ScAl (Pm-3m), calcium impurity atoms dissolved, rich limits set by the pure elements or spontaneous vacancies, ignoring other compounds by r²SCAN (remark: this method missed its lab check; this route is in doubt) -> equilibrium activation energy of diffusion by Sc vacancies, from its most stable site (Sc-rich) 2.90 eV, equilibrium activation energy of diffusion by Al vacancies, from its most stable site (Sc-rich) 3.51 eV, equilibrium activation energy of diffusion by Sc vacancies, from its most stable site (Al-rich) 1.91 eV, equilibrium activation energy of diffusion by Al vacancies, from its most stable site (Al-rich) 6.46 eV